orthorhombic InSc2N3 [Pmmn], (010) slab, 6.8 Å film | HSEsol | calculated VBM–CBM gap: 2.16 eV
Sr2PdCuAs4, (110) film, about 8 Å thick (on the ordered crystal's own axes) | r2SCAN | calculated VBM–CBM gap: 0.00 eV
monoclinic ScSbO4 [P2_1/c], (001) slab, 7.9 Å film | HSE06 | calculated VBM–CBM gap: 3.83 eV
orthorhombic ordered HfBr2.5I0.5 [Amm2] | HSE06+D3(BJ) | calculated VBM–CBM gap: 0.59 eV
LuRhSn [P-62m], (10-10) surface, 19.5 Å film | r2SCAN | calculated VBM–CBM gap: 0.00 eV
tetragonal TiLa2N2Te2 [I4/mmm] | OFR2 (remark: doubtful: the gap is so narrow that the bands may be crossed or inverted) | calculated VBM–CBM gap: 0.06 eV
hexagonal CdBaOS [P6_3mc] | HSE06 | calculated VBM–CBM gap: 3.13 eV
tetragonal Cu3Ag [P4/mmm], (110) slab, 5.7 Å film | PBEsol | calculated VBM–CBM gap: 0.00 eV
AgAu3Cu2Ga4 [Amm2] | BEEF-vdW | calculated VBM–CBM gap: 0.00 eV
tetragonal PdCoTi2 [P4/mmm], (110) slab, 5.9 Å film | PBEsol | calculated VBM–CBM gap: 0.00 eV
orthorhombic MgHN [Ama2] | rev-vdW-DF2 | calculated VBM–CBM gap: 2.60 eV
monoclinic ScO2 [C2/m], (010) slab, 5.0 Å film | HSE06 | calculated VBM–CBM gap: 3.73 eV
Ag2CdSiS3Te [Cm], (010) surface, 3.9 Å film | PBEsol | calculated VBM–CBM gap: 1.80 eV
orthorhombic Cu3Y3CdMg2 [Amm2] | HSEsol | calculated VBM–CBM gap: 0.00 eV
tetragonal CuZr4As [P4/mcc], (101) slab, 4.1 Å film | N12 | calculated VBM–CBM gap: 0.00 eV
trigonal Al2MoTi3 [P-3m1] | HSE06 | calculated VBM–CBM gap: 0.00 eV
monoclinic Bi2SnAu2 [P2_1/m], (010) slab, 6.5 Å film | r2SCAN+SOC | calculated VBM–CBM gap: 0.00 eV
Cu5Au, (10-10) film, about 12 Å thick ({11-20} on the underlying hexagonal axes), with Ni for the outermost Cu | HSE06 | calculated VBM–CBM gap: 0.00 eV
orthorhombic InSc2Y3N6 [Cmmm], (010) slab, 14.2 Å film | r2SCAN+D3(BJ)-ATM | calculated VBM–CBM gap: 0.69 eV
orthorhombic ordered Rb0.5Li0.5Br [Immm], (001) slab, 7.7 Å film | HSE12s | calculated VBM–CBM gap: 4.99 eV
cubic RuMnCrSb [F-43m], (110) slab, 6.5 Å film | HSE06 | calculated VBM–CBM gap: 0.00 eV
Hf3Pt2Se10 [C2/m] | HSE06+D3 | calculated VBM–CBM gap: 1.12 eV
tetragonal Al3Mn4Ta [P4/mmm], (110) slab, 4.2 Å film | HSE06 | calculated VBM–CBM gap: 0.00 eV
monoclinic ordered W0.25Mo0.75P1.5Sb0.25As0.25 [Cm] | HSE06 | calculated VBM–CBM gap: 0.00 eV